Computed values

Formula  Symmetry  Case  Method  Computed VBM–CBM gap [eV]
CaZn  Cmcm  +2.4% shear strain between [100] and [010]  DFT-PBEsol  0.00
Ta2Co7  C2/m, #12  lattice parameters set to Hf2Co7 values  HSEsol  0.00
TlGaSTe  P3m1, #156  biaxially strained by +1% in the (0001) plane  r²SCAN+D4  0.00
FeAg2Al3Ga3  P-62m  -  DFT-PBEsol  0.00
Hf3Al5  Pmmm, #47  lattice parameters set to Hf3Ga5 values  DFT (LDA)  0.00
FeCo3Pd  P21/m, #11  -  r²SCAN+rVV10  0.00
Ru6PtNi2  P-3m1, #164  under an applied pressure of 6 GPa  HISS  0.00
Hf3NbC2N2  R3m  on the lattice of Ti3NbC2N2  AM05  0.00